* tetragonal Zr₄MnCu (P4/mcc): r2SCAN first-neighbor distance r(Cu–Cu) 2.58 Å, first-neighbor distance r(Mn–Mn) 2.58 Å, Zr–Cu nearest-neighbor distance 2.83 Å
* Tl2AgAuTe2 (P-6m2): r²SCAN+rVV10 spectral reflectance R(λ) at 450 nm 45 %, spectral reflectance R(λ) at 550 nm 44 %, spectral reflectance R(λ) at 633 nm 42 %, spectral reflectance R(λ) at 650 nm 41 %
* PdSe2 (Cmce): r²SCAN+rVV10 L* 81, CIELAB red-green coordinate a* 1, CIELAB yellow-blue coordinate b* -2, CIELAB chroma 2
* monoclinic RbLiNpSe₃ (P2₁/m): HSE06 calculated direct band gap 2.13 eV
* rhombohedral BaRh₂IrGa₄ (R-3m): r2SCAN Ba-site Vzz -5.83 ×10²¹ V/m², EFG asymmetry parameter η at the Ba site 0.00, magnitude of the Ba quadrupole coupling constant 33.3 MHz, maximum barium nuclear quadrupole resonance (NQR) frequency 16.6 MHz, Rh-site Vzz -1.27 ×10²¹ V/m², EFG asymmetry parameter η at the Rh site 0.00
* CaCrO3 (Pnma): r²SCAN+U electron effective mass me* along the b direction 7.8 m_0, electron effective mass along the c axis 8.9 m_0, a-axis electron effective mass 15 m_0
* hexagonal HfZrSbAs (P6₃mc): r2SCAN calculated bandgap 0.0 eV
* BaFe2(P2O7)2 (C2/c): r²SCAN+U shifted to the HSE06 gap refractive index in the long-wavelength limit 1.74, electronic dielectric constant 3.02, n(589 nm) 1.77, static electronic birefringence 0.024, birefringence Δn at 589 nm 0.029, Abbe's number 28
* triclinic CsTlCo₂Br₈ (P-1): r²SCAN+U+rVV10 formation energy relative to the convex hull 160 meV/atom, mass density 4.46 g/cm³, ΔEf with SOC -0.729 eV per atom
* orthorhombic MgSnP₁₄ (Pnma): r²SCAN+SOC valence-band spin-splitting energy 0.00 meV, spin-splitting parameter α of the valence band 0.00 eV Å, SOC-induced conduction-band spin splitting 0.00 meV, SOC-induced spin-splitting parameter α (conduction band) 0.00 eV Å
* orthorhombic indium oxybromide (Pmmn): r²SCAN+rVV10 a-axis electron effective mass 0.25 m_0, electron effective mass along the c axis 0.31 m_0, electron effective mass me* along the b direction 0.32 m_0
* Pd3BiSe (Imma): r2SCAN Bi-site Vzz -47.6 ×10²¹ V/m², EFG asymmetry parameter η at the Bi site 0.63, magnitude of the Bi quadrupole coupling constant 486 MHz, maximum bismuth nuclear quadrupole resonance (NQR) frequency 78.3 MHz, Se-site Vzz 8.07 ×10²¹ V/m², EFG asymmetry parameter η at the Se site 0.60
* Na3HgF7 (Cm): r²SCAN shifted to the HSE06 gap calculated absorption edge offset above Eg 0.29 eV, lowest photon energy with direct absorption coefficient α_dir ≥ 10 μm⁻¹ 1.17 eV, α_dir(589 nm) 2.6 per μm, ideal solar cell efficiency η (thickness L = 0.5 μm, direct absorption) 22.2 %
* orthorhombic CoIr (Pmma): r2SCAN worst-axis ρ0λ 18.4 ×10⁻¹⁶ Ω m²
* monoclinic Ti₃TaW (C2/m): r2SCAN absorption cross section per particle volume (C_abs/V) for a small sphere immersed in water, 400 to 700 nm 13 μm²/μm³, absorption cross section per particle volume (C_abs/V) for a small sphere immersed in water, 700 to 1350 nm 4.9 μm²/μm³
* Na2LiI3 (Immm): r²SCAN+rVV10 calculated minimum direct band gap with spin-orbit coupling 4.26 eV